First-principles data

P63/mmc LaSeF(0001) on P21/m V2O5(001) by r2SCAN+rVV10 => work of separation W_sep 0.509 J m-2, shortest distance across the interface 2.38 Å, interface dipole potential step ΔV -2.98 eV
P63/mmc Nb2AlC(0001) on Pm-3m NiAl(111) by r2SCAN+rVV10 => work of separation W_sep 4.49 J m-2, shortest distance across the interface 2.39 Å, contact potential 0.449 eV